Simulation summary

Within DFT-r2SCAN, monoclinic KSbB2O6 (space group Cc, no. 9) is found to have a mean electron effective mass of 0.65 electron masses.
Within r2SCAN+rVV10, rhombohedral Cs2KCu3P2 (space group R-3m, no. 166) is found to have a mean electron effective mass of 0.71 electron masses.
Within DFT-r2SCAN, monoclinic KNa3RuO5 (space group C2/m, no. 12) is found to have a mean electron effective mass of 21.00 electron masses.
orthorhombic RbZnPuSe3 (space group Cmcm, no. 63) was studied in r2SCAN+rVV10, where its mean electron effective mass equals 4.20 electron masses.
rhombohedral Na3Pu3TeS8 (space group R-3m, no. 166) was studied in DFT-r2SCAN, where its mean electron effective mass equals 11.00 electron masses.
Within r2SCAN+rVV10, Cs2GeSe3 (space group C2/m) is found to have a mean electron effective mass of 1.90 electron masses.
orthorhombic NiP3O9 (space group Pccn, no. 56) was studied in r2SCAN+U, where its mean electron effective mass equals 1.50 electron masses.
monoclinic CrIrCl6 (space group C2, no. 5) was studied in r2SCAN+U+rVV10, where its mean electron effective mass equals 5.40 electron masses.
C16H12Cl2HgN4O2 (space group P-1) was studied in r2SCAN+rVV10, where its mean electron effective mass equals 3.10 electron masses.
orthorhombic CsTbZnSe3 (space group Cmcm, no. 63) was studied in r2SCAN+rVV10, where its mean electron effective mass equals 0.60 electron masses.
monoclinic NbS2Br2 (space group C2/m, no. 12) was studied in r2SCAN+rVV10, where its mean electron effective mass equals 1.30 electron masses.
monoclinic MnVI4 (space group P2/m, no. 10) was studied in r2SCAN+U+rVV10, where its mean electron effective mass equals 1.80 electron masses.
Within r2SCAN+rVV10, Tl3Hg2Cl7 (space group I4/mmm) is found to have a mean electron effective mass of 0.52 electron masses.
monoclinic NbCl5 (niobium(V) chloride) (space group P2_1/c, no. 14) was studied in r2SCAN+rVV10, where its mean electron effective mass equals 25.00 electron masses.
Within r2SCAN+rVV10, monoclinic CsZnCrTe3 (space group P2_1/m, no. 11) is found to have a mean electron effective mass of 0.61 electron masses.
LiMnP4O12 (space group P1) was studied in r2SCAN+U, where its mean electron effective mass equals 9.40 electron masses.
Within r2SCAN+rVV10, CaAlCl5 (space group C2/c) is found to have a mean electron effective mass of 0.53 electron masses.
Within DFT-r2SCAN, tetragonal RbBaPuO4 (space group I4mm, no. 107) is found to have a mean electron effective mass of 9.00 electron masses.
Within r2SCAN+rVV10, C22H18Cu4I4N4S2 (space group P-1) is found to have a mean electron effective mass of 21.00 electron masses.
Within r2SCAN+rVV10, orthorhombic KHo2CuSe4 (space group Cmcm, no. 63) is found to have a mean electron effective mass of 0.60 electron masses.
NaTlSO4 (space group P31c) was studied in DFT-r2SCAN, where its mean electron effective mass equals 0.88 electron masses.
Within DFT-r2SCAN, Rb2Mg(TeO3)2 (space group R-3m) is found to have a mean electron effective mass of 2.30 electron masses.
trigonal Rb3MgCd2Br9 (space group P-3m1, no. 164) was studied in r2SCAN+rVV10, where its mean electron effective mass equals 0.24 electron masses.
Within r2SCAN+U, MnTiO3 (space group R-3c) is found to have a mean electron effective mass of 1.20 electron masses.
Within r2SCAN+rVV10, I-aurous bromide is found to have a mean electron effective mass of 0.20 electron masses.
KMnGa2(PO4)3·2H2O (space group C2/c) was studied in r2SCAN+U, where its mean electron effective mass equals 0.48 electron masses.
Within DFT-r2SCAN, Ba2H3F (space group Pmc21) is found to have a mean electron effective mass of 1.00 electron masses.
Within r2SCAN+U, orthorhombic GeVF4 (space group Pmn2_1, no. 31) is found to have a mean electron effective mass of 1.10 electron masses.
orthorhombic RhF3 (rhodium(III) fluoride) (space group Cmc2_1, no. 36) was studied in DFT-r2SCAN, where its mean electron effective mass equals 2.00 electron masses.
monoclinic BaSnSiSe4 (space group P2_1/m, no. 11) was studied in r2SCAN+rVV10, where its mean electron effective mass equals 0.45 electron masses.
rhombohedral Rb4La3NpSe8 (space group R-3m, no. 166) was studied in r2SCAN+rVV10, where its mean electron effective mass equals 0.67 electron masses.
tetragonal sodium tetrathioantimonate (space group P-42_1c, no. 114) was studied in DFT-r2SCAN, where its mean electron effective mass equals 1.10 electron masses.